DFT results

At the r2SCAN level, an In atom (bonded to 4 O; 3.17 Å from the defect) at an O vacancy holding one H (charge -1; as H on metal; the missing O was bonded to 1 In, 2 Ga and 1 Zn; nearest metals Zn at 1.6 Å, In at 2.0 Å, Ga at 2.3 Å, In at 3.2 Å and Ga at 3.4 Å) in low-density amorphous InGaZnO₄ (5.24 g/cm³) (remark: such values missed their lab check, which had only other elements; a learned potential made the glass; it may ionize in a larger cell; metals trap two of the electrons, and in HSE06 such forms are almost never as stable as charge +1) shows a ¹¹⁵In NMR quadrupolar coupling parameter C_Q of 244 MHz and an EFG asymmetry parameter η of 0.38.